{"compound": "IrPdGa2", "space_group": "P4/mmm", "system": "193Ir Mössbauer spectrum", "method": "r2SCAN", "Ir Mössbauer isomer shift with respect to iridium metal [mm/s]": -0.82}